First-principles data

[r²SCAN] YRu2 in P6_3/mmc, 99Ru Mössbauer spectrum: mean isomer shift against Ru metal = 0.14 mm/s
[r²SCAN] Ba3Zn4Ge4 in Immm: formation energy = -0.52 eV/atom
[r²SCAN+rVV10] RbBeSnCl5 in C2/c: quadrupole coupling size (Be) = 0.048 MHz, highest NQR line (Be) = 0.025 MHz, field gradient Vzz (Sn) = -11.5 ×10²¹ V/m², field gradient's asymmetry (Sn) = 0.30
[r²SCAN+rVV10] Y4SbTe3 in I4/mmm: colour CIELAB (L*) = 50, colour CIELAB (a*) = -4, colour CIELAB (b*) = -11, colour CIELAB (C*) = 12
[r²SCAN+rVV10] Rb2MnZrS4 in Fddd: volume = 30.3 Å³/atom
[r²SCAN] Ca2CuP in Amm2: reflectance (450 nm) = 35 %, reflectance (550 nm) = 38 %, reflectance (633 nm) = 42 %, reflectance (650 nm) = 42 %
[r²SCAN+rVV10] GaTeSe2 in P1: electron mass (at 3° from [1−10]) = 0.23 m_e, electron mass (at 5° from [111]) = 1.3 m_e, electron mass (at 16° from [01−1]) = 2.3 m_e
[r²SCAN] Y3NiPt2Pb3 in P-62m: states at the Fermi level per eV per atom of its element (Y 4d) = 0.42, states at the Fermi level per eV per atom of its element (Ni 3d) = 0.48, states at the Fermi level per eV per atom of its element (Pt 5d) = 0.14, states at the Fermi level per eV per atom of its element (Pb 6s) = 0.054, states at the Fermi level per eV per atom of its element (Pb 6p) = 0.34